Simulation summary

compound, space group, system, method, remark, result
SiGe, F4̄3m, "silver diffusing interstitially, ordered zinc-blende, q = +1", DFT-HSE06, -, three-dimensional migration energy 0.46 eV
GeO₂, P3₁21, "hydrogen diffusing interstitially, α-quartz, q = +1", DFT-HSE06, -, three-dimensional migration energy 0.31 eV
Al₂O₃, C2/m, "magnesium–vacancy pair moving on the aluminum sublattice, θ-phase, q = -4", DFT-HSE06, -, E_mig along [0 1 0] 2.59 eV; maximum saddle-point energy of jumps in which the solute moves 2.42 eV
YOF, -, "hydrogen diffusing interstitially, rhombohedral, q = -1", DFT-HSE06, this method missed its lab check, three-dimensional diffusion barrier 1.34 eV